DFT results

Calculations on the metal atom (of those within 4 Å) whose 1s level changes most at interstitial H (charge +1) in In2O3 in the amorphous state with r²SCAN ΔSCF (remark: not checked against measurements; a learned potential made the glass; without the cell's charged background, about 0.2 eV higher per unit of positive charge; some sites aren't minima in HSE06; some sites include a lasting rearrangement of the glass) yield a mean shift in In 3d core-electron binding energy (ΔCEBE) across 29 sites where the atom is indium, measured from that element's average in the defect-free film of 0.27 eV, an In 3d CLS (min. of 29 In sites, site BE minus average In BE in the defect-free film) of -0.13 eV, a ΔBE(In 3d) relative to the In mean in the defect-free film (max of 29 In sites) of 0.86 eV, a site-averaged In 3d CLS in 5-fold oxygen coordination (13 sites, site BE minus mean In BE in the defect-free film) of 0.29 eV and a site-averaged In 3d CLS in 6-fold oxygen coordination (14 sites, site BE minus mean In BE in the defect-free film) of 0.20 eV.

With HSE06 ΔSCF on r²SCAN geometries, we obtain for the metal atom (of those within 4 Å) whose 1s level changes most at interstitial H (charge +1) in amorphous indium-zinc oxide (1:1 In:Zn) (remark: not checked against measurements; a learned potential made the glass; without the cell's charged background, about 0.2 eV higher per unit of positive charge; some sites include a lasting rearrangement of the glass) a mean shift in In 3d core-electron binding energy (ΔCEBE) across 14 sites where the atom is indium, measured from that element's average in the defect-free film of 0.23 eV, an In 3d CLS (min. of 14 In sites, site BE minus average In BE in the defect-free film) of -0.01 eV, a ΔBE(In 3d) relative to the In mean in the defect-free film (max of 14 In sites) of 0.50 eV, a site-averaged In 3d CLS in 5-fold oxygen coordination (5 sites, site BE minus mean In BE in the defect-free film) of 0.19 eV and a site-averaged In 3d CLS in 6-fold oxygen coordination (8 sites, site BE minus mean In BE in the defect-free film) of 0.22 eV.

With LAK ΔSCF on r²SCAN geometries, we obtain for an In atom (with a share of the trapped electrons; neighbours O at 2.14, 2.16, 2.21 and 2.26 Å; nearest metal In at 3.22 Å; 2.03 Å from the defect) at an O vacancy with one H 4.4 Å away (charge -1; as H on metal; the missing O was bonded to 2 In and 2 Zn; the metals nearest to the vacant site are In at 1.8 Å, In at 2.0 Å, Zn at 2.2 Å, Zn at 3.2 Å and In at 3.5 Å) in amorphous In-Zn oxide (In:Zn = 2:1) (remark: not checked against measurements; a learned potential made the glass; the structure isn't a minimum in HSE06; it may ionize in a larger cell; metals trap two of the electrons, and in HSE06 such forms are almost never as stable as charge +1; without the cell's charged background, about 0.2 eV higher per unit of positive charge) an In 3d core-level binding energy shift relative to the In average in the defect-free film of -0.44 eV.

With HSE06 ΔSCF on r²SCAN geometries, we obtain for an In atom (with a share of the trapped electrons; neighbours O at 2.14, 2.22, 2.23 and 2.31 Å; nearest metal Ga at 2.74 Å; 2.18 Å from the defect) at an O vacancy (charge 0; the missing O was bonded to 1 In and 2 Ga; nearest metals Ga at 1.6 Å, Ga at 2.1 Å, In at 2.2 Å, Ga at 3.0 Å and Ga at 3.3 Å) in amorphous indium-gallium oxide (1:5 In:Ga) (remark: not checked against measurements; a learned potential made the glass) an In 3d core-level binding energy shift relative to the In average in the defect-free film of -0.27 eV.

With r²SCAN ΔSCF on HSE06 geometries, we obtain for an In atom (bonded to 5 O at 2.05 to 2.32 Å and 1 H at 2.13 Å; bonded to the added H; 3.3 Å into the amorphous In3GaZn2O8 from the interface) at an O vacancy with added 2 H (charge +2; 1.3 Å into the amorphous In3GaZn2O8 from the interface) in a stack of amorphous In3GaZn2O8 with an amorphous HfO2 overlayer (remark: atoms' shifts narrowly missed their lab check; one small model of the interface) an In 3d BE shift (reference: mean peak position inside the amorphous In3GaZn2O8, defect absent) of 0.52 eV.

Calculations on In on Ge's site next to a vacancy of Ge in diamond-cubic Ge (Fd-3m) (at the measured lattice, charge -3, atom: In with 6 Ge at 2.82 to 2.83 Å, part of the defect) with r²SCAN ΔSCF (remark: such values missed their lab check, which had only other elements; one k-point can split like atoms by about 0.3 eV) yield an In 3d binding energy minus that of indium substituting for germanium in charge state -1 of -0.06 eV, an In 3d initial-state CLS vs. In_Ge (q = -1) of -0.07 eV and a final-state relaxation contribution to the In 3d BE shift (reference: In on the Ge sublattice at charge -1) of 0.01 eV.

Calculations on gallium-site silicon next to gallium-site indium in wurtzite gallium(III) nitride (P6_3mc, hexagonal) (charge +1, atom: In with 4 N at 2.10 to 2.15 Å, part of the defect) with r²SCAN ΔSCF (remark: such values missed their lab check, which had only other elements) yield an In 3d binding energy minus that of indium substituting for gallium in charge state 0 of 0.51 eV, an In 3d initial-state CLS vs. In_Ga (q = 0) of 0.50 eV and a final-state relaxation contribution to the In 3d BE shift (reference: In on the Ga sublattice at charge 0) of 0.01 eV.

Calculations on an In atom (with a share of the trapped electrons; neighbours O at 2.13, 2.19, 2.21 and 2.24 Å; nearest metal In at 2.80 Å; 3.03 Å from the defect) at interstitial H (charge -1; as a hydroxyl; nearest metals Zn at 2.3 Å, In at 2.4 Å, In at 2.5 Å, In at 3.0 Å and In at 3.2 Å) in amorphous mixed oxide of indium, gallium and zinc in the atomic proportions 3:1:1 with HSE06 ΔSCF on r²SCAN geometries (remark: not checked against measurements; a learned potential made the glass; it may ionize in a larger cell; metals trap two of the electrons, and in HSE06 such forms are almost never as stable as charge +1; without the cell's charged background, about 0.2 eV higher per unit of positive charge) yield an In 3d core-level binding energy shift relative to the In average in the defect-free film of -0.11 eV.

With HSE06 ΔSCF on r²SCAN geometries, we obtain for an In atom (with a share of the trapped electrons; neighbours O at 2.10, 2.24 and 2.28 Å; nearest metal Ga at 2.63 Å; 2.55 Å from the defect) at interstitial H (charge -1; as a hydroxyl; nearest metals In at 2.6 Å, In at 2.6 Å, In at 2.6 Å, Ga at 2.8 Å and In at 2.9 Å) in amorphous In-Ga oxide (In:Ga = 2:1) (remark: not checked against measurements; a learned potential made the glass; it may ionize in a larger cell; metals trap two of the electrons, and in HSE06 such forms are almost never as stable as charge +1; without the cell's charged background, about 0.2 eV higher per unit of positive charge) an In 3d core-level binding energy shift relative to the In average in the defect-free film of -0.28 eV.

With LAK ΔSCF on r²SCAN geometries, we obtain for an In atom (neighbours O at 2.06, 2.15, 2.23, 2.23 and 2.39 Å; H at 1.83 Å; nearest metal Zn at 3.03 Å; 1.83 Å from the defect) at interstitial H (charge -1; as H on metal; nearest metals In at 1.8 Å, In at 2.1 Å, Zn at 2.2 Å, Zn at 2.4 Å and Zn at 3.2 Å) in amorphous mixed oxide of indium, gallium and zinc in the atomic proportions 1:1:4 (remark: not checked against measurements; a learned potential made the glass; usually not the lowest form at this charge; without the cell's charged background, about 0.2 eV higher per unit of positive charge) an In 3d core-level binding energy shift relative to the In average in the defect-free film of -0.28 eV.

Calculations on an In atom (bonded to 4 O at 2.00 to 2.47 Å and 1 N at 2.15 Å; bonded to the added N; 0.1 Å into the amorphous SiO2 from the interface) at an O vacancy with added N (charge 0; spin moment 1 μB; 1.3 Å into the amorphous InGaZnO4 from the interface) in a stack of amorphous InGaZnO4 with an amorphous SiO2 overlayer with HSE06 ΔSCF (remark: atoms' shifts narrowly missed their lab check; one small model of the interface; the mean of any spin-split line) yield an In 3d BE shift vs. the same atom without the defect of -0.07 eV.

Calculations on an In atom (neighbours O at 2.02, 2.07, 2.18, 2.22, 2.30 and 2.50 Å; nearest metal In at 3.00 Å) in amorphous mixed oxide of indium, gallium and zinc in the atomic proportions 3:2:1 (defect-free, melt-quenched sample 5) with HSE06 ΔSCF on r²SCAN geometries (remark: not checked against measurements; a learned potential made the glass) yield an In 3d core-level binding energy shift relative to the In average in the defect-free film of -0.10 eV.

With LAK ΔSCF on r²SCAN geometries, we obtain for an In atom (with a share of the trapped electrons; neighbours O at 2.15, 2.19, 2.25, 2.29 and 2.37 Å; nearest metal Zn at 2.88 Å; 2.88 Å from the defect) at interstitial H (charge -1; as a hydroxyl; nearest metals Zn at 2.5 Å, In at 2.7 Å, In at 2.9 Å, In at 2.9 Å and In at 3.1 Å) in amorphous In-Zn oxide (In:Zn = 5:1) (remark: not checked against measurements; a learned potential made the glass; it may ionize in a larger cell; metals trap two of the electrons, and in HSE06 such forms are almost never as stable as charge +1; includes a lasting rearrangement of the glass; without the cell's charged background, about 0.2 eV higher per unit of positive charge) an In 3d core-level binding energy shift relative to the In average in the defect-free film of -0.67 eV.

With r²SCAN ΔSCF, we obtain for indium-site tantalum in zinc-blende indium(III) phosphide (F-43m, cubic) (charge +2, atom: In with 4 P at 2.54 to 2.66 Å, 4.2 Å from the defect) (remark: such values missed their lab check, which had only other elements; one k-point can split like atoms by about 0.3 eV) an In 3d core-level shift relative to the perfect crystal of 0.54 eV, an initial-state term of ΔE_B(In 3d) (defective minus perfect crystal) of 0.57 eV and a final-state contribution to the In 3d core-level shift relative to the perfect crystal of -0.03 eV.

With r²SCAN ΔSCF, we obtain for an In atom (with a share of the trapped electrons; neighbours O at 2.18, 2.19, 2.23 and 2.24 Å; nearest metal Ga at 2.69 Å; 3.87 Å from the defect) at an O vacancy holding one H (charge -1; as H on metal; the missing O was bonded to 1 In, 1 Ga and 2 Zn; nearest metals Zn at 1.8 Å, Zn at 1.9 Å, Ga at 2.1 Å, In at 2.4 Å and In at 3.4 Å) in amorphous mixed oxide of indium, gallium and zinc in the atomic proportions 2:3:1 (remark: not checked against measurements; a learned potential made the glass; metals trap two of the electrons, and in HSE06 such forms are almost never as stable as charge +1; without the cell's charged background, about 0.2 eV higher per unit of positive charge) an In 3d core-level binding energy shift relative to the In average in the defect-free film of -0.62 eV.

With LAK ΔSCF on r²SCAN geometries, we obtain for an In atom (with a share of the trapped electrons; neighbours O at 2.15, 2.24, 2.32 and 2.34 Å; nearest metal In at 3.35 Å; 1.91 Å from the defect) at an O vacancy (charge 0; the missing O was bonded to 3 In and 1 Zn; nearest metals In at 1.9 Å, Zn at 2.3 Å, In at 2.4 Å, In at 2.5 Å and Zn at 2.8 Å) in amorphous mixed oxide of indium, gallium and zinc in the atomic proportions 2:1:3 (remark: not checked against measurements; a learned potential made the glass; it may ionize in a larger cell) an In 3d core-level binding energy shift relative to the In average in the defect-free film of -0.73 eV.

With r²SCAN ΔSCF, we obtain for a random atom in amorphous mixed oxide of indium, gallium and zinc in the atomic proportions 2:1:2 (non-defective) (remark: not checked against measurements; a learned potential made the glass) a mean In 3d binding energy of 14 sites minus that of all In atoms in the defect-free film of 0.06 eV, a XPS binding-energy shift of In 3d from the indium average in the defect-free film (lowest value among 14 sites) of -0.40 eV, a XPS binding-energy shift of In 3d from the indium average in the defect-free film (highest value among 14 sites) of 0.46 eV, an In 3d ΔBE spread (1σ over 14 sites) of 0.24 eV, a site-averaged In 3d CLS in 5-fold oxygen coordination (8 sites, site BE minus mean In BE in the defect-free film) of -0.03 eV and a site-averaged In 3d CLS in 6-fold oxygen coordination (4 sites, site BE minus mean In BE in the defect-free film) of 0.10 eV.

With LAK ΔSCF on r²SCAN geometries, we obtain for an In atom (with a share of the trapped electrons; neighbours O at 2.05, 2.18 and 2.21 Å; nearest metal In at 2.90 Å; 2.69 Å from the defect) at an O vacancy holding one H (charge -1; as H on metal; the missing O was bonded to 1 In and 2 Zn; nearest metals Zn at 1.9 Å, Zn at 2.0 Å, In at 2.4 Å, In at 2.7 Å and Zn at 2.8 Å) in amorphous mixed oxide of indium, gallium and zinc in the atomic proportions 5:1:6 (remark: not checked against measurements; a learned potential made the glass; metals trap two of the electrons, and in HSE06 such forms are almost never as stable as charge +1; without the cell's charged background, about 0.2 eV higher per unit of positive charge) an In 3d core-level binding energy shift relative to the In average in the defect-free film of 0.19 eV.